DFT results

the aqueous cleavage of the Sn-O bond of Sn(CH3)(OH)2-OSn(OH)2CH3 (a cluster model of a tin-oxo resist) by NH3, 3 further explicit waters, etchant at 1 mol/L, a path on which the metal first binds the new group by r2SCAN-D4/SMD//B3LYP-D4 (remark: this method missed its lab check; includes the metal's uptake of water; the metal may hold too few waters; forms with a further bridge, which can be much lower, were left out) => ΔG(separated reactants → reactant complex) at 25 °C -9.6 kJ/mol, free energy of the Sn–N bond-forming transition state TS1 relative to the isolated reactants at 25 °C 13.3 kJ/mol, relative Gibbs energy of intermediate 1 (bond intact, new group other than H2O on the metal center, 25 °C, separated reactants = 0) -19.5 kJ/mol, TS2 free energy vs. free reactants (2 H transfers, 25 °C) -2.0 kJ/mol, ΔG of the second intermediate vs. separated reactants (bond intact, new ligand other than H2O on the metal, 25 °C) -33.9 kJ/mol, G_rel of the 3rd TS (Sn-O bond-breaking step, T = 25 °C, zero at isolated reactants) -10.3 kJ/mol
ZrSi2 [Cmcm], (021) surface, outer planes as cut: Si/Si/Si/Si at depths of 0.0/0.4/1.3/1.6 Å, axes: 3.7 × 14.8 × 3.7 Å by r2SCAN+rVV10//rev-vdW-DF2 (remark: not checked against measurements; the surface reconstructs far from this termination) => surface energy σ (at mid-range chemical potentials) 2.3 J m⁻²
N_O in amorphous In-Ga oxide (In:Ga = 3:1), mean of 6 sites, defect anion surrounded by 3 In and 1 Ga, Fermi energy at the conduction band edge, with respect to 1/2 N2 and 1/2 O2 by HSE06 (remark: a learned potential made the glass; not checked against measurements, and a related check on crystals missed) => formation energy at charge -1 3.96 eV
gas-phase electron-impact dissociative ionization SiF2I + e⁻ → F⁺ + SiFI + 2e⁻ by B2GP-PLYP-D3(BJ)//ωB97X-D3(BJ) (remark: not checked against measurements) => 0 K thermochemical threshold energy 22.05 eV
an adlayer of CN on Ru/Si-terminated CsCl-type RuSi(110), 0.97 nm² cell by rev-vdW-DF2 (remark: the surface itself rearranges; at best metastable in rev-vdW-DF2; a forced packing, past saturation) => work function for an areal density of 14.4 adsorbates per nm² 9.49 eV, mean Bader charge per adsorbate at 14.4 per nm² -0.53 e
perovskite-type BaTiO3, (111)-oriented film under -2% biaxial strain, space group R3m, pseudocubic setting with a ≤ b ≤ c by LDA (remark: the same calculation in PBEsol on the r2SCAN+rVV10 structure missed its lab check) => electronic dielectric constant along a 6.52, ε^∞_bb 6.52, ε_∞ along c 6.53
InGaZnO4 in a low-density amorphous state at 5.24 g/cm³, O atom (bonded to 2 In and 2 Zn; 2.70 Å from the defect) at an O vacancy holding one H (charge +1; as H on metal; the missing O was bonded to 1 In, 1 Ga and 1 Zn; nearest metals Zn at 1.8 Å, In at 2.0 Å, Ga at 2.8 Å, Zn at 3.0 Å and Zn at 3.3 Å) by LAK on r2SCAN geometries (remark: such values missed their lab check; a learned potential made the glass; the structure isn't a minimum in HSE06) => C_Q (e²qQ/h) of ¹⁷O -1.60 MHz
gas-phase dissociative ionization e⁻ + HfEtCl → HfEt⁺ (rearranged) + Cl + 2 e⁻ by CCSD(T)//ωB97X-D3(BJ) (remark: not checked against measurements; the spin-orbit correction may lower a closed shell slightly too much) => 0 K thermochemical threshold energy 11.68 eV
Mo(100) slab, initially bare, with F surface coverage of 5.1 atoms per square nanometre, reaction 1/2 F2(g) → F(surface), 0.79 nm² supercell by rev-vdW-DF2//r2SCAN+rVV10 (remark: r2SCAN+rVV10 missed its lab check; r2SCAN+rVV10's magnetism here may be an artefact) => mean ΔE_rxn from zero up to this coverage -4.34 eV, mean reaction energy between 2.5 nm⁻² and this coverage -4.38 eV
gaseous IrCp(py), name: (cyclopentadienyl)(pyridine)iridium by ωB97M-V//ωB97X-D3(BJ) (remark: the ion is at best metastable) => contribution of carbon 2p atomic orbitals to the molecular orbital holding the excess electron in the rearranged anion 79 %, contribution of iridium 5d atomic orbitals to the molecular orbital holding the excess electron in the rearranged anion 19 %, √⟨r²⟩ for the orbital holding the added electron in the rearranged anion 2.3 angstrom
a vacancy of Se in free-standing monolayer SnSe (puckered) by HSE06 (remark: such values missed their lab check) => (+1/0) charge transition level above the VBM 0.49 eV, (+1/0) charge transition level below the CBM 1.11 eV, absolute (+1/0) transition level (vacuum level = 0) -4.29 eV
OH⁻-induced splitting of WO2(OH)-OWO2OH (WO3 model cluster) at its W–O bond under aqueous conditions, extra explicit H2O: 4, etchant: 1 mol/L, reaction type: hydrolysis by ωB97M-V/SMD//B3LYP-D4 (remark: this method missed its lab check; the change with temperature is unreliable; the metal has fewer neighbors than in many solids, so may react far more easily than its film; the metal may hold too few waters; ωB97M-V's barriers on metals are below measured ones; forms with a further bridge, which can be much lower, were left out) => activation free energy at 80 °C (largest rise from the reactants or any earlier minimum) 56.0 kJ/mol, log₁₀(k_TST/s⁻¹) per bond (80 °C, [etchant] = 1 M) 4.6
a free-standing (010) film of 6 cation layers cut from monoclinic (P21/c) Hf0.5Zr0.5O2, Hf and Zr in alternate planes, with 3 H2O taken up on each face per 27 Å² cell by PBEsol on r2SCAN+rVV10 geometries (remark: not checked against measurements) => relative energy ΔE taking the bulk m-phase (P21/c) and isolated H2O at 0 K as zero -171.7 meV per cation
interstitial H in amorphous Ga-Zn oxide (Ga:Zn = 1:1), 162-atom sample no. 7 by r2SCAN + transition-state theory (remark: a learned potential made the glass; the activation energy is too high, to judge by measurements) => diffusion activation energy of the defect (charge state +1, 100–400 °C) 1.26 eV, log10 of the diffusion pre-exponential factor D_0 in cm²/s, charge state +1, 100 to 400 °C -1.5
surface reaction Co(PF3)4_ads → Co(PF3)3_ads + PF3_ads on CoSi2(111), Si termination by r2SCAN+rVV10//rev-vdW-DF2 (remark: this method puts whole depositions too far uphill; the surface itself rearranges) => reaction energy with each species adsorbed separately -2.23 eV
alpha-Al2O3 [R-3c], N on O's site, charge 0, spin 1/2, about C2 symmetry, nucleus: O with 4 Al at 1.86 to 1.97 Å, 2.87 Å from the atom with the most spin, mean of 2 alike by r2SCAN on HSE06 geometries (remark: in a test radical the isotropic part was over 25% off the all-electron value) => a_iso(¹⁷O) -3.92 MHz, ¹⁷O dipolar hyperfine coupling T (A∥ = a_iso + 2T) -2.70 MHz
gaseous dimethoxydimethylsilane (SiMe2(OMe)2), Si atom (bonded to 2 O and 2 C), isolated gas-phase molecule by RPBE ΔSCF on r2SCAN+rVV10 geometries => Si 2p3/2 binding energy (referenced to the vacuum level, calibrated to one measured line) 106.70 eV, Si 2p3/2 BE shift from Si with 4 bonded H neighbors in SiH4 vapor -0.40 eV
gas-phase dissociative ionization e⁻ + OSiMe3 → Si(O)Me2 + CH3⁺ + 2 e⁻, parent molecule: trimethylsiloxyl radical by CCSD(T)//ωB97X-D3(BJ) (remark: not checked against measurements) => 0 K thermochemical threshold energy 10.82 eV
substitutional tantalum impurity on a host site 0.7 Å below the stepped (211) face of iridium by RPBE on rescaled rev-vdW-DF2 geometries (remark: the same calculation in rev-vdW-DF2 missed its lab check on pure metals) => substitution energy of Ta for Ir relative to bulk Ta and bulk Ir -2.05 eV, solute segregation energy (zero at the corresponding site 4.6 Å deep, negative where this site is more stable) -0.09 eV
reaction Al(CH3CH(CH2)CH3)(CH2CHCH2)* → Al(CH2CHCH2)* + CH3CH(CH2)CH3* on Al/Ir-terminated IrAl(110) by harmonic transition-state theory on rev-vdW-DF2 (remark: this method missed its lab check on barriers) => log10 k_f(200 °C) in s⁻¹ 2.9, log10 k_f(300 °C) in s⁻¹ 4.6, log10 k_f(400 °C) in s⁻¹ 5.7, log10 of the reverse rate coefficient in s⁻¹ per surface site at 300 °C, for unit coverages of the reacting species 7.9
gas-phase silylation TiCpCl3 + Si2H6 → Ti(SiH3)CpCl2 + SiH3Cl by ωB97M-V//ωB97X-D3(BJ) (remark: not checked against measurements) => ΔH_r(T = 298 K) 34.1 kJ/mol, ΔG_rxn (100 °C, 1 bar) 39.8 kJ/mol, ΔG_rxn (200 °C, 1 bar) 41.8 kJ/mol, ΔG_rxn (300 °C, 1 bar) 43.9 kJ/mol, ΔG_rxn (400 °C, 1 bar) 46.1 kJ/mol
hydroxylated monoclinic ZrO2(-111) with 4.5 bridging OH nm⁻², reaction O-H* + HfCl4 → O-HfCl3* + HCl at a full inhibitor layer of bis(dimethylamino)dimethylsilane (bound by SiMe2(NMe2)2 + H* → SiC4H12N* + C2H7N; 2.3 per nm²), less one molecule per cell,, surface cell area 1.33 nm² by r2SCAN+rVV10 => reacting H–Cl bond distance at the saddle point 1.41 angstrom, reacting Hf–O bond distance at the saddle point 1.94 angstrom, reacting O–H bond distance at the saddle point 1.44 angstrom, reacting Hf–Cl bond distance at the saddle point 3.17 angstrom
native oxide of tungsten, modeled as amorphous WO3 with 4.1 OH per nm², reaction O-H* + HfCp2Cl2 → O-Hf(C5H5)2Cl* + HCl (HfCp2Cl2 = dichlorobis(cyclopentadienyl)hafnium), surface cell area 1.46 nm² by r2SCAN+rVV10 (remark: not checked against measurements; a structure isn't fully relaxed; one patch of a glass that a learned potential made) => energy of the adsorbed products relative to the separated reactants -0.83 eV, reaction energy from the separated reactants to the separated products -0.28 eV, byproduct desorption energy, E_des 0.55 eV
Ti3AlC(001)/a-HfO2/Ti3AlC(001) stack, Hf atom (bonded to 5 O at 2.01 to 2.27 Å and 1 Al at 3.02 Å; 2.6 Å into the amorphous HfO2 from the electrode's outer plane) in a stack by r2SCAN ΔSCF (remark: atoms' shifts narrowly missed their lab check; one small model of the interface; the stack's own moments are left out; a final state screened by an electron from the metal, up to 1 eV under the poorly screened one; the oxide's binding energies are probably too high) => Fermi-referenced Hf 4f binding energy of the solid minus the vacuum-referenced value for HfF4 gas -8.75 eV